Calculated properties

LAK on r2SCAN geometries gives an O atom (bonded to 3 Ga at 1.83 to 1.90 Å) in a-Ga-Zn-O (cation ratio Ga:Zn = 5:1) (defect-free, quenched sample 8) (remark: such values missed their lab check; a learned potential made the glass) an oxygen-17 quadrupolar coupling C_Q of 4.04 MHz.

LAK on r2SCAN geometries gives an O atom (of a hydroxyl; neighbours Zn at 1.96 Å (which has 4 O), Zn at 1.97 Å (4 O), In at 2.46 Å (5 O); H at 0.973 Å; 0.97 Å from the defect) at interstitial H (charge -1; as a hydroxyl; nearest metals Zn at 2.3 Å, Zn at 2.4 Å, Zn at 2.7 Å, In at 2.7 Å and In at 3.0 Å) in amorphous In-Zn oxide (In:Zn = 2:1) (remark: such values missed their lab check; a learned potential made the glass; it may ionize in a larger cell; metals trap two of the electrons, and in HSE06 such forms are almost never as stable as charge +1) an oxygen-17 quadrupolar coupling C_Q of -6.41 MHz and an EFG asymmetry parameter η of 0.24.